Crystal & Space group & Functional & Remark & Result \\
\hline
Hf2VCN2 & Imm2, no. 44 & PET-OMat-S (machine-learned potential) & not the ground state & Hill-averaged shear modulus GH 148.3 GPa; Young's modulus E in the Hill approximation 370.3 GPa; Voigt-Reuss-Hill Poisson ratio ν_VRH 0.248; longitudinal wave velocity of the polycrystalline aggregate 6.295 km s⁻¹; speed of sound (shear waves, polycrystal) 3.644 km s⁻¹; Debye temperature from elastic constants 539.9 K \\
Ti2AgCu & P4mm, no. 99 & EAM (force field) & doubtful: it relaxed to a cell whose proportions differ from the given one's by over 8% & Hill-averaged shear modulus GH 28.43 GPa; Young's modulus E in the Hill approximation 77.68 GPa; C11 106.0 GPa; C12 84.94 GPa; C13 97.31 GPa; C33 115.5 GPa \\
Hf2Ti2NbC5 & Imm2, no. 44 & SevenNet-0 (machine-learned potential) & - & Hill-averaged shear modulus GH 146.0 GPa; Young's modulus E in the Hill approximation 369.8 GPa; max. Γ phonon freq. (computed cell) 663.9 cm⁻¹; Voigt-Reuss-Hill Poisson ratio ν_VRH 0.267; longitudinal wave velocity of the polycrystalline aggregate 7.221 km s⁻¹; speed of sound (shear waves, polycrystal) 4.075 km s⁻¹ \\
In3NAsSb & P3m1, no. 156 & SevenNet-0 (machine-learned potential) & - & Hill-averaged shear modulus GH 10.01 GPa; Young's modulus E in the Hill approximation 28.17 GPa; C11 61.87 GPa; C12 46.77 GPa; C13 38.19 GPa; C33 90.63 GPa \\